## AgNiO4 (space group No. 38)
GGA-PBEsol results
density of states within about 0.2 eV of the Fermi level: 0.497 states/eV per atom